First-principles data

Formula & Space group & Theory & Remark & Heat of formation [eV/atom] \\
\hline
Ru$_{5}$Si$_{4}$W & P4/mmm & r2SCAN+rVV10 & doubtful: it includes the strain energy of another functional's geometry & -0.5 \\